DFT results

crystal  symmetry  system  theory  result
CdBaSbF  P4/nmm, no. 129  (100) face, 4.6 Å thick layer  DFT (PBE)  mean distance to the nearest neighbour 2.689 Å; distance between the film's outermost nuclei 3.362 Å; shortest distance between two atoms 2.540 Å
Bi2SSeTe  R3m  sheet, 2 layers  PBE+D3(BJ)  mean distance to the nearest neighbour 2.941 Å; height between the outermost atoms 16.56 Å; mean spacing of the layers 9.616 Å
TiSi2  -  (001) film, about 7 Å thick, with Al for the outermost Si  DFT (PBEsol)  mean distance to the nearest neighbour 2.535 Å; height between the outermost atoms 5.867 Å; distance from a replaced site to the nearest atom of the rest of the film 2.557 Å
TaVNb2S8  -  sheet  DFT (PBE)  mean distance to the nearest neighbour 2.439 Å; height between the outermost atoms 3.089 Å; lattice constant a 6.735 Å; lattice constant b 11.68 Å; mean distance from Ta to its 6 nearest neighbours 2.465 Å; mean distance from V to its 6 nearest neighbours 2.418 Å
SnGeO4  Pmn21  (100) surface, 6.2 Å film  DFT (PBE)  mean distance to the nearest neighbour 1.857 Å; distance between the film's outermost nuclei 6.161 Å; shortest distance between two atoms 1.765 Å
AuPd2  Cmcm, no. 63  (001) face, 9.9 Å thick layer  DFT (PBEsol)  mean distance to the nearest neighbour 2.749 Å; distance between the film's outermost nuclei 7.963 Å; shortest distance between two atoms 2.728 Å
ordered Hg0.5Zn0.5Te  R3m, no. 160  (11-20) face, 8.8 Å thick layer  DFT-LDA  mean distance to the nearest neighbour 2.620 Å; distance between the film's outermost nuclei 7.440 Å; shortest distance between two atoms 2.561 Å
CuAl  -  slab model of the (11-20) surface, about 10 Å thick, with tin in place of the outermost aluminum  DFT (PBEsol)  mean distance to the nearest neighbour 2.494 Å; height between the outermost atoms 9.244 Å; distance from a replaced site to the nearest atom of the rest of the film 2.657 Å
MgKAs  P63mc, no. 186  (11-20) face, 8.9 Å thick layer  DFT (PBEsol)  mean distance to the nearest neighbour 2.802 Å; distance between the film's outermost nuclei 9.160 Å; shortest distance between two atoms 2.543 Å
MoTiN2  P-6m2, no. 187  (11-20) face, 7.2 Å thick layer  DFT (PBEsol)  mean distance to the nearest neighbour 2.025 Å; distance between the film's outermost nuclei 5.734 Å; shortest distance between two atoms 1.933 Å
HfZrN2  P-6m2  (11-20) surface, 7.9 Å film  DFT (PBEsol)  mean distance to the nearest neighbour 2.156 Å; distance between the film's outermost nuclei 6.274 Å; shortest distance between two atoms 2.063 Å
Al4CuRu  I422, no. 97  (100) face, 8.9 Å thick layer  r2SCAN meta-GGA  mean distance to the nearest neighbour 2.506 Å; distance between the film's outermost nuclei 7.235 Å; shortest distance between two atoms 2.473 Å
PdCo  P-6m2, no. 187  (11-20) face, 5.3 Å thick layer  DFT (PBEsol)  mean distance to the nearest neighbour 2.400 Å; distance between the film's outermost nuclei 4.111 Å; shortest distance between two atoms 2.299 Å
L11 PtPd  R-3m  (11-20) surface, 8.4 Å film  DFT (PBE)  mean distance to the nearest neighbour 2.701 Å; distance between the film's outermost nuclei 6.959 Å; shortest distance between two atoms 2.658 Å
Ni2Ru2SiGe  P3m1, no. 156  (11-20) face, 4.1 Å thick layer  DFT (PBE)  mean distance to the nearest neighbour 2.425 Å; distance between the film's outermost nuclei 2.489 Å; shortest distance between two atoms 2.325 Å
W2MoGeSi5  Cm  (010) surface, 9.1 Å film  DFT (PBEsol)  mean distance to the nearest neighbour 2.531 Å; distance between the film's outermost nuclei 7.329 Å; shortest distance between two atoms 2.480 Å
Mn2PdNi  P4/mmm  (110) surface, 8.1 Å film  DFT (PBEsol)  mean distance to the nearest neighbour 2.479 Å; distance between the film's outermost nuclei 6.182 Å; shortest distance between two atoms 2.360 Å
AlGa2P3  Imm2, no. 44  (100) face, 7.7 Å thick layer  DFT (PBEsol)  mean distance to the nearest neighbour 2.332 Å; distance between the film's outermost nuclei 6.229 Å; shortest distance between two atoms 2.319 Å
Hf2N2Se  P-3m1  (10-11) surface, 8.4 Å film  r2SCAN meta-GGA  mean distance to the nearest neighbour 2.188 Å; distance between the film's outermost nuclei 7.125 Å; shortest distance between two atoms 1.961 Å
ordered Ni2Ge0.5Si0.5  Pmn21, no. 31  (100) face, 3.7 Å thick layer  DFT (PBEsol)  mean distance to the nearest neighbour 2.359 Å; distance between the film's outermost nuclei 2.404 Å; shortest distance between two atoms 2.291 Å
Cu3Au-type ZnPt3  -  (111) face, 4.5 Å thick layer  DFT (PBEsol)  mean distance to the nearest neighbour 2.690 Å; distance between the film's outermost nuclei 2.319 Å; shortest distance between two atoms 2.676 Å
ZnMgSSe  P3m1, no. 156  (11-20) face, 8.1 Å thick layer  DFT (PBE)  mean distance to the nearest neighbour 2.385 Å; distance between the film's outermost nuclei 6.752 Å; shortest distance between two atoms 2.290 Å
In3AsSb2  P-3m1, no. 164  (10-10) face, 7.1 Å thick layer  DFT (PBEsol)  mean distance to the nearest neighbour 2.812 Å; distance between the film's outermost nuclei 7.027 Å; shortest distance between two atoms 2.683 Å
ordered Hf0.5Ti0.5N  P4/mmm, no. 123  (110) face, 8.8 Å thick layer  r2SCAN meta-GGA  mean distance to the nearest neighbour 2.095 Å; distance between the film's outermost nuclei 6.691 Å; shortest distance between two atoms 1.965 Å